Calculated properties

Q: What does PBEsol give for V5NiSi2 (P-4m2)?
A: The E_form is -0.49 eV atom⁻¹.